Computed values

a test of r2SCAN+rVV10's magnetic order (no splitting calculated) predicts that TiBr2F (No. 131) has an average altermagnetic spin splitting (HSE06) of 0.000 eV. a study of an altermagnet's splitting in HSE06 (with r2SCAN's k-mesh correction) predicts that NaLiFe2F6 (Pc) (remark: from a coarse k-mesh) has an average altermagnetic spin splitting (HSE06) of 0.003 eV. a test of r2SCAN+U's magnetic order (no splitting calculated) predicts that huntite-type gadolinium iron borate has an average altermagnetic spin splitting (HSE06) of 0.000 eV. a test of r2SCAN's magnetic order (no splitting calculated) gives Na3OsO4(OH)2 (No. 11) an average altermagnetic spin splitting (HSE06) of 0.000 eV. a study of an altermagnet's splitting in HSE06 (with r2SCAN's k-mesh correction) gives La4Co4O11 (No. 6) an average altermagnetic spin splitting (HSE06) of 0.012 eV. a test of r2SCAN's magnetic order (no splitting calculated) gives LiRuF4 (No. 109) an average altermagnetic spin splitting (HSE06) of 0.000 eV. a study of an altermagnet's splitting in HSE06 (with r2SCAN's k-mesh correction) gives Ba2Ni2O5 (No. 5) (remark: from a coarse k-mesh) an average altermagnetic spin splitting (HSE06) of 0.020 eV. a test of r2SCAN+U's magnetic order (no splitting calculated) predicts that FeCrO4 (I41md) has an average altermagnetic spin splitting (HSE06) of 0.000 eV. a test of r2SCAN+U's magnetic order (no splitting calculated) predicts that Cu2NiO4 (No. 15) has an average altermagnetic spin splitting (HSE06) of 0.000 eV. a study of an altermagnet's splitting in HSE06 (with r2SCAN+U+rVV10's k-mesh correction) gives cobalt(II) iodide (No. 33) (remark: from a coarse k-mesh) an average altermagnetic spin splitting (HSE06) of 0.019 eV. a study of an altermagnet's splitting in HSE06 (with r2SCAN+rVV10's k-mesh correction) gives LiFeCl4 (No. 112) an average altermagnetic spin splitting (HSE06) of 0.065 eV. a test of r2SCAN's magnetic order (no splitting calculated) predicts that triclinic copper tungstate has an average altermagnetic spin splitting (HSE06) of 0.000 eV. a test of r2SCAN's magnetic order (no splitting calculated) gives ZnCo4O5 (No. 82) an average altermagnetic spin splitting (HSE06) of 0.000 eV. a study of an altermagnet's splitting in HSE06 (with r2SCAN's k-mesh correction) gives Fe(OH)2F (No. 9) an average altermagnetic spin splitting (HSE06) of 0.051 eV. a test of r2SCAN's magnetic order (no splitting calculated) predicts that LiMn2CuAs2 (No. 129) has an average altermagnetic spin splitting (HSE06) of 0.000 eV. a test of r2SCAN's magnetic order (no splitting calculated) predicts that LiCuMnS2 (No. 49) has an average altermagnetic spin splitting (HSE06) of 0.000 eV. a test of r2SCAN+rVV10's magnetic order (no splitting calculated) gives K2MnTe2 (No. 72) an average altermagnetic spin splitting (HSE06) of 0.000 eV. a test of r2SCAN+U's magnetic order (no splitting calculated) gives wurtzite manganese(II) oxide an average altermagnetic spin splitting (HSE06) of 0.000 eV. a test of r2SCAN+U+rVV10's magnetic order (no splitting calculated) gives vanadium(II) bromide (No. 164) an average altermagnetic spin splitting (HSE06) of 0.000 eV. a test of r2SCAN+U's magnetic order (no splitting calculated) gives MnFeF6 (P2/c) an average altermagnetic spin splitting (HSE06) of 0.000 eV. a test of r2SCAN+U's magnetic order (no splitting calculated) gives nickel niobate (No. 136) an average altermagnetic spin splitting (HSE06) of 0.000 eV. a test of r2SCAN's magnetic order (no splitting calculated) predicts that lithium nickel oxide (No. 15) has an average altermagnetic spin splitting (HSE06) of 0.000 eV. a test of r2SCAN's magnetic order (no splitting calculated) predicts that NaMnSb (P4/nmm) has an average altermagnetic spin splitting (HSE06) of 0.000 eV. a test of r2SCAN+rVV10's magnetic order (no splitting calculated) predicts that Cs2RhOCl5 (No. 63) has an average altermagnetic spin splitting (HSE06) of 0.000 eV.